Task: estimate the DFT-PBEsol result for substitutional Ta on the Ni site in D019 Ni₃Sn (substituted fraction x = 1/18).
Answer: D(E) averaged from about 0.4 eV below to about 0.4 eV above EF 0.753 states/eV per atom

Task: estimate the PET-MAD-S 1.6 (machine-learned potential) result for a neutral Hf vacancy in HfZr₅N₃ in Cmmm (36-site supercell, all Δμ = 0 relative to the elemental phases).
Answer: energy of formation 3.47 eV

Task: estimate the DFT-r2SCAN result for substitutional Ni on the Fe site (site 2 of 3) in Fe₂Co₃Ge in P3̄m1 (substituted fraction x = 1/12).
Answer: D(E) averaged from about 0.4 eV below to about 0.4 eV above EF 0.360 states/eV per atom, spin polarisation of the electronic states near the Fermi level -27.53 %, net μ_spin per cell 63.54 μ_B and maximum atom-resolved spin moment 3.177 μ_B

Q: What does DFT-r2SCAN give for Ta₂V in P4/mmm?
A: The D(E) averaged from about 0.4 eV below to about 0.4 eV above EF is 1.421 states/eV per atom.

Q: What does DFT-PBEsol give for Pt₅NiGe₄ in Amm2 (remark: without LO-TO splitting)?
A: The highest-frequency Γ mode without LO–TO splitting is 267 1/cm.

Q: What does DFT-HSE06 give for Al substituting for Ge (site 1 of 11) in SnGe11 in Pm (1 in 44) (remark: doubtful: it includes the strain energy of another functional's geometry)?
A: The substitution energy E_sub is 0.26 eV.

Q: What does PBEsol+SOC give for the Ta₂MoCo₉(0001) surface in P3̄m1 (6.2 Å thick film) (remark: doubtful: it includes the strain energy of another functional's geometry)?
A: The γ_surf is 3.00 J m⁻².

Q: What does DFT-PBEsol give for the (110) surface of Pt4Au5 in I4/mmm (12.1 Å film)?
A: The γ_surf is 1.93 J m⁻².

Q: What does r²SCAN+SOC give for the Zr₂PbC MAX phase(112̄0) surface (5.1 Å thick film) (remark: doubtful)?
A: The D(E) averaged from about 0.2 eV below to about 0.2 eV above EF is 0.586 states/eV per atom.

Task: estimate the BEEF-vdW result for neutral antisite Cr on the Hf sublattice in Hf₂WCr₃ in R3̄m (24-site supercell, all Δμ = 0 relative to the elemental phases) (remark: doubtful: it includes the strain energy of another functional's geometry).
Answer: energy of formation 1.76 eV

Q: What does DFT-HSE06 give for a slab cut parallel to the (110) plane of HfTiNbSn (approx. thickness 12 Å, Pb instead of the outermost Sn)?
A: The vacuum work function is 4.41 eV.

Task: estimate the DFT-r2SCAN result for neutral H in an interstitial position in BaSrFeO₄ in Cmcm (28-site supercell, all Δμ = 0 relative to the elemental phases) (remark: doubtful: the cells may differ in a second way, such as a distortion that only some of them made, so their differences needn't come from the stated change).
Answer: energy of formation -0.56 eV